First-principles data

Calculations on Ba2OsO5(OH) (Cm, No. 8) with HSE06 yield a highest Os on-site moment magnitude within atom-centered spheres of 0.38 μ_B and a highest O on-site moment magnitude within atom-centered spheres of 0.11 μ_B.

With r²SCAN, we obtain for SrAgAl (P21/c, No. 14) an imaginary dielectric function ε_2 (interband only) at 0.5 eV of 51, an imaginary dielectric function ε_2 (interband only) at 0.75 eV of 50, an imaginary dielectric function ε_2 (interband only) at 1 eV of 40, an imaginary dielectric function ε_2 (interband only) at 1.25 eV of 36, an imaginary dielectric function ε_2 (interband only) at 1.5 eV of 27 and an imaginary dielectric function ε_2 (interband only) at 2 eV of 12.

With r2SCAN+rVV10, we obtain for ordered LaAs0.8P0.2 (Immm, No. 71) a stiffness coefficient c11 of 130 GPa, a stiffness coefficient c12 of 25.4 GPa, a stiffness coefficient c13 of 63.1 GPa, a stiffness coefficient c22 of 169 GPa, a stiffness coefficient c23 of 25.4 GPa and a stiffness coefficient c33 of 130 GPa.

Calculations on Mg2Pd4InSn (R-3m, No. 166) with r²SCAN yield a bulk modulus B_0 of 124 GPa.